formula, space group, system, method, remark, result
hexagonal GeO2, -, "Y–N defect pair (Y_Ge–N_O), charge +1, spin 1/2, about C1 symmetry, nucleus: O with 2 Ge at 1.79 to 1.81 Å and 1 Y at 2.81 Å, 2.85 Å from the atom with the most spin", HSE, "a lower, rearranged state exists", ¹⁷O A_iso 3.58 MHz; ¹⁷O anisotropic hfi parameter (A∥ − a)/2 -0.57 MHz; quadrupolar coupling constant χ of oxygen-17 -9.27 MHz; EFG asymmetry parameter η 0.46; Voronoi spin population of the atom 0.002 electrons; atomic p spin population ρp (PAW sphere) 0.001 electrons
monoclinic HfO2, "P21/c, no. 14", "O–W defect pair (O_i–W_Hf), charge -1, spin 1/2, about C1 symmetry, nucleus: O with 1 W at 1.99 Å and 2 Hf at 2.07 to 2.14 Å, 1.99 Å from the atom with the most spin", DD-PBE0 on HSE06 geometries, -, ¹⁷O A_iso 0.64 MHz; ¹⁷O anisotropic hfi parameter (A∥ − a)/2 -7.11 MHz; quadrupolar coupling constant χ of oxygen-17 -3.40 MHz; Voronoi spin population of the atom 0.048 electrons